At the r2SCAN molecular dynamics level, the recoil ejection of In from the surface of bare In0.5Ga0.5As(110) (kick 50° from the outward normal at a random open azimuth to the In atom, which has 3 In-As bonds to the surface and lies 0.71 Å below the highest atom, 1.46 nm² cell at 0 K, one trajectory after a recoil of 9.646 eV) (remark: may be off, as the trajectory didn't conserve energy well) shows a F<sub>restoring</sub> on In at t = 21.21 fs of 1.30 eV/Å, a F<sub>restoring</sub> on In at t = 40.77 fs of 0.94 eV/Å, a F<sub>restoring</sub> on In at t = 63.86 fs of 0.63 eV/Å, a F<sub>restoring</sub> on In at t = 87.7 fs of 0.48 eV/Å, a F<sub>restoring</sub> on In at t = 114.83 fs of 0.09 eV/Å and a F<sub>restoring</sub> on In at t = 139.7 fs of 0.12 eV/Å.